Simulation summary

With r²SCAN+rVV10//rev-vdW-DF2, we obtain for the reaction Mo(CH2CHCH2)Cp(CO)2* + H* → MoCp(CO)2* + CH3CHCH2* on Mo(111) (remark: this method puts whole depositions too far uphill) a ΔEr (each adsorbed species calculated separately) of -0.35 eV.
Calculations on the reaction Ge-O + NH3 → Ge-NH2 + H-O of one molecule with one Ge-O bond in GeO2 in the amorphous state (lowest obtained in a survey of bonds of the same type) with PBE0-D3(BJ) on r²SCAN+rVV10 geometries (remark: the same calculation in r2SCAN+rVV10 missed its lab check on reaction energies; a learned potential made the glass) yield a ΔrE relative to the infinitely separated molecule and glass, negative if exoergic of -0.80 eV.
Calculations on the reaction Zn-O + H2O → Zn-OH + H-O of one molecule with one Zn-O bond in ZnSnO3 in the amorphous state (at a single typical bond 2.06 Å long, where the attacked zinc has 4 Zn–O bonds and the leaving oxygen has 3 O–Zn and 1 O–Sn bonds, the reacting one at 86°, 109° and 118° to the others) with PBE0-D3(BJ) on r²SCAN+rVV10 geometries (remark: the same calculation in r2SCAN+rVV10 missed its lab check on reaction energies; a learned potential made the glass; other bonds change too; the search is unsure in glasses with a metal) yield a ΔrE relative to the infinitely separated molecule and glass, negative if exoergic of 0.75 eV.
With rev-vdW-DF2, we obtain for the reaction ScCp2* → Sc(cyclo[CCHCHCHCH])(Cp)* + H* on Sc/Si-terminated ScSi(010) (axes c < a < b) (remark: this method puts whole depositions too far uphill) a ΔEr (each adsorbed species calculated separately) of -0.30 eV.
Calculations on the reaction O2* → 2 O* on Rh(111) precovered with 2.5 Me-amd per nm² (1.57 nm² cell, Me-amd: N,N'-dimethylacetamidinate) with optB88-vdW//rev-vdW-DF2 (remark: not checked against measurements) yield a ΔEr (each adsorbed species calculated separately) of -2.51 eV.
Calculations on the ligand transfer F* + SiCl3(CH3) → Cl* + SiFCl2(CH3), which hands Cl to a top Ga atom (originally bonded to 5 F) on GaF3(01-12) at its fivefold site (simulation cell with a 2.01 nm² cross-section parallel to the surface) with ωB97M-V//r²SCAN+rVV10 (remark: not checked against measurements; the ligand ends on another atom) yield an overall reaction energy, separated reactants to separated products of -0.76 eV and a desorption energy (E_des) of the gas-phase product of 0.69 eV.
With r²SCAN on r²SCAN+rVV10 geometries, we obtain for the reaction Si-H + HBr → Si-Br + H2 of one molecule with one Si-H bond in silicon-rich amorphous SiN:H containing 13 at.% hydrogen (modeled as Si52N56H16) (average of 3 typical bonds) (remark: the same calculation in r2SCAN+rVV10 missed its lab check on reaction energies; the glass is a bond-switching model) a reaction energy ΔE (from the isolated molecule and bare glass, byproduct released as gas, negative if favorable) of -0.18 eV.
With optB88-vdW//rev-vdW-DF2, we obtain for Ta(CH3O)(NH3)* dissociation to Ta(CH3O)(NH2)* + H* over ε-TaN(10-11) with N termination (remark: this method puts whole depositions too far uphill) a ΔEr (each adsorbed species calculated separately) of -1.56 eV.